Computed values

scandium indium selenide ScInSe2 (R3m) / PBEsol / calculated band-gap energy 0.00 eV
potassium lanthanum rhenium nitride K2LaReN4 (I-4), (100) surface plane, 15.2 Å film / HSE06 / calculated band-gap energy 2.60 eV
Heusler SmCu2In(110) slab, 4.7 Å film / PBEsol+SOC (remark: not the ground state) / calculated band-gap energy 0.00 eV
Ag2GeS2Se(100) slab (Cmc21), 5.9 Å film / r²SCAN+D3(BJ) / calculated band-gap energy 1.88 eV